GaTeCl (Pnnm), sheet, 2 layers | SCAN | conduction band minimum below the vacuum level: 4.26 eV
Mg2SSe (P3m1), (11-20) surface, 8.3 Å film | HSE06@PBE | conduction band minimum below the vacuum level: 3.05 eV
ZrPtS2Se2, ultrathin sheet | LAK (remark: doubtful) | conduction band minimum below the vacuum level: 4.95 eV
tetragonal yttrium oxychloride, (100) surface plane, 3.9 Å thick | PBE0@PBE | conduction band minimum below the vacuum level: 1.53 eV
ScSbSTe2 (R3m), sheet, 1 layer | optB88-vdW (remark: doubtful) | conduction band minimum below the vacuum level: 3.45 eV
titanium dioxide (TiO2) (Pnma, No. 62), (010) surface plane, 9.2 Å thick | RPBE+U | conduction band minimum below the vacuum level: 3.44 eV; vs experimental value: TiO2 (phase not stated): electron affinity = 4.1 eV
magnesium oxide (MgO) (Fm-3m, No. 225), (001) surface plane, 4.3 Å thick | SCAN | conduction band minimum below the vacuum level: 1.53 eV; vs experimental value: MgO (Fm-3m): electron affinity = 1 eV
ordered Ge0.5Si0.5O2 (P-421m, No. 113), (001) surface plane, 16.7 Å thick | PBE+D3 | conduction band minimum below the vacuum level: 5.38 eV